Simulation summary

Calculations on Cs2VS3 (space group Cmcm) with r²SCAN+rVV10 yield an other spins edge below the valence band top of 0.51 eV and an other spins edge above the conduction band bottom of 0.38 eV.
Calculations on KMgCrTe3 (space group P21/m, No. 11) with r²SCAN+rVV10 yield a field gradient Vzz (K) of 0.32 ×10²¹ V/m², a field gradient's asymmetry (K) of 0.68, a quadrupole coupling size (K) of 0.460 MHz, a highest NQR line (K) of 0.247 MHz, a field gradient Vzz (Mg) of -0.91 ×10²¹ V/m² and a field gradient's asymmetry (Mg) of 0.34.
With r²SCAN, we obtain for HfTa3N6 (space group P21/m, No. 11) a permittivity at 633 nm (ε1) of 10 and a permittivity at 633 nm (ε2) of 3.5.
With HSE, we obtain for SrCaCoN2 (space group C2/m, No. 12) a calculated band gap of 1.85 eV.